Simulation summary

amorphous InGaZnO4, In atom (bonded to 6 O; 2.97 Å from the defect) at interstitial H (charge -1; as H on metal; nearest metals Ga at 1.8 Å, In at 2.0 Å, Ga at 2.9 Å, In at 2.9 Å and In at 3.0 Å); HSE06 on r²SCAN geometries (remark: such values missed their lab check, which had only other elements; a learned potential made the glass; usually not the lowest form at this charge); C_Q (e²qQ/h) of ¹¹⁵In -141 MHz